Crystal, Space group, System, Functional, Remark, Result
C2H6Cd, P21/c, at 1 GPa, r²SCAN+D3(BJ)-ATM, doubtful, directional harmonic mean hole mass ⟨1/mh*⟩⁻¹ 2.497 mₑ
YScTl₂Se₄ (yttrium scandium thallium selenide), "P2/m, No. 10", -, TASK, -, directional harmonic mean hole mass ⟨1/mh*⟩⁻¹ 0.295 mₑ
TaCoSi (tantalum cobalt silicide), "F4̄3m, No. 216", -, LDA, -, directional harmonic mean hole mass ⟨1/mh*⟩⁻¹ 0.646 mₑ
C₁₀H₈N₂, "P2₁/c, No. 14", under 1.5 GPa pressure, r²SCAN+D3(BJ), doubtful, directional harmonic mean hole mass ⟨1/mh*⟩⁻¹ 2.878 mₑ
Mg7S5Se2, R-3m, "-2.4% biaxial strain in the (0001) plane, other dimensions held", PBEsol, -, "directional harmonic mean hole mass ⟨1/mh*⟩⁻¹ 0.489 mₑ; strain energy per atom 12.76 meV per atom; average in-plane normal stress (+ tensile, − compressive) -4.906 GPa"
GeO2, P21, -, HSE06, doubtful, directional harmonic mean hole mass ⟨1/mh*⟩⁻¹ 4.217 mₑ
C₂H₇N₃O₂, "P1̄, No. 2", -, HISS, doubtful, directional harmonic mean hole mass ⟨1/mh*⟩⁻¹ 3.167 mₑ
C₂Cl₁₆Si₆, "P1̄, No. 2", under 1.5 GPa pressure, r²SCAN+D3(BJ), doubtful, directional harmonic mean hole mass ⟨1/mh*⟩⁻¹ 2.971 mₑ